First-principles data

## MgZn5O6 (P3m1), +1.6% biaxial strain in the (10-10) plane
MACE-MPA-0+D3(BJ) (machine-learned potential) results
V/N: 12 Å^3/atom

## ZnSn3O4 (I4mm)
PBE+D3(BJ) results
V/N: 17 Å^3/atom

## AgBaGaF6 (P312)
PET-MAD-S 1.6 (machine-learned potential) results
V/N: 17 Å^3/atom

## NaLi2F3 (P2/m)
SevenNet-l3i5 (machine-learned potential) results
V/N: 10 Å^3/atom